DFT results

When CaIrS2O (Cmcm) is calculated with LDA (VWN) (remark: doubtful: it includes the strain energy of another functional's geometry), the ΔE_mix vs. Cmcm CaIrO3 and Cmcm CaIrS3 is 87.71 meV/atom.